Compound; Case; Functional; Remark; Result
CH3CH adsorbed on Si/Ti-terminated Ti5Si3(0001); -; rev-vdW-DF2; the program warned about an electronic state; "shortest bond from adsorbate C to surface Ti 2.08 Å; shortest bond from adsorbate H to surface Ti 1.97 Å; longest C-H bond length within the adsorbate 1.14 Å; C-C bond length within the adsorbate 1.52 Å"
(benzene)(1,3-cyclohexadiene)ruthenium adsorbed on bare TiN(100); non-dissociative adsorption, θ = 0.86 nm⁻²; r2SCAN+rVV10; partly dissociated, with a bond stretched by over 18%; "shortest bond from adsorbate C to surface Ti 2.56 Å; shortest bond from adsorbate H to surface Ti 2.19 Å; shortest bond from adsorbate Ru to surface N 2.08 Å; largest change in Ru-C bond length on adsorption 2.147 Å; largest change in C-C bond length on adsorption -0.049 Å; largest change in C-H bond length on adsorption 0.010 Å"
SiMe4 adsorbed on bare Ti(0001); non-dissociative adsorption, θ = 0.84 nm⁻²; vdW-DF2; -; shortest bond from adsorbate C to surface Ti 2.67 Å
Ta(NMe2)5 adsorbed on bare C54-TiSi2(001); non-dissociative adsorption, θ = 0.64 nm⁻²; r2SCAN+rVV10; "the thin slab distorts; the surface is metastable, as it has a lower form; at best metastable, as a reacted form is lower in r2SCAN+rVV10"; "shortest bond from adsorbate C to surface Ti 2.72 Å; shortest bond from adsorbate H to surface Ti 2.20 Å; largest change in C-H bond length on adsorption 0.020 Å; largest change in Ta-N bond length on adsorption 0.017 Å; largest change in C-N bond length on adsorption -0.013 Å"
CH3CH2C adsorbed at the Al-terminated γ-TiAl(110) surface; -; rev-vdW-DF2; -; "shortest bond from adsorbate C to surface Ti 2.09 Å; shortest bond from adsorbate C to surface Al 2.10 Å; longest C-C bond length within the adsorbate 1.55 Å; longest C-H bond length within the adsorbate 1.12 Å"